DFT results

FrAs₄O₆At (P6/mmm, no. 191) was studied in r²SCAN+rVV10, where its cell volume per atom equals 20.3 Å³/atom.
CsCeS2F (P21/m) was studied in r²SCAN+rVV10, where its 3p orbital population per S atom (occupied states) equals 4.6, its VBM-referenced center of mass of the occupied S 3p partial DOS equals -0.86 eV, its 2p orbital population per F atom (occupied states) equals 5.5 and its VBM-referenced center of mass of the occupied F 2p partial DOS equals -3.84 eV.
Within r2SCAN, Ca2RhSnGe (C2/m) is found to have an electronic density of states N(E_F) with SO coupling of 0.38 per eV per atom.
C₂₀H₂₂N₂O (P1, no. 1) was studied in r²SCAN+rVV10, where its ΔE_f equals -0.10 eV per atom.
Within r2SCAN, RbScHBP₂O₉ (P1̄, no. 2) is found to have an E_hull of 0.0 meV/atom, an E_coh per atom of 5.70 eV per atom and a calculated density of 3.11 g cm⁻³.
Within r2SCAN, FeRu₃Si₂ (P4/mmm, no. 123) is found to have a Ru–Si nearest-neighbor distance of 2.48 Å and a Fe–Ru nearest-neighbor distance of 2.60 Å.
Within r2SCAN, Sc₂HfFe₉ (R3̄m, no. 166) (remark: metallic, and in good metals electrons carry most of the heat) is found to have a bulk modulus divided by modulus of rigidity of 1.80, a longitudinal wave velocity of 5.57 km/s, a transverse speed of sound of 3.15 km/s, an average sound velocity of 3.50 km/s, a Debye temperature θ_D of 432 K and a κ_ph,min of 1.1 W/m-K.
In₅P₃S₃ (Pmm2, no. 25) was studied in r²SCAN+rVV10, where its m_h* (∥ a) equals 0.57 mₑ and its m_h* along c equals 5.5 mₑ.